PET-OMAD-S (machine-learned potential) run on Ti2TaNbRu4 (P4/mmm) finished: volume = 14.8 Å³/atom